DFT results

Within PBEsol+DMFT at 600 K with no U on the anions, paramagnetic, at long wavelengths, rhombohedral BiFeO3 (R3c) is found to have a long-wavelength refractive index from DMFT of 2.49. Measurements on BiFeO3 (R3c) find a refractive index of 3.22 (at 600 nm, 298 K, polycrystalline film, graded-index model, spectroscopic ellipsometry).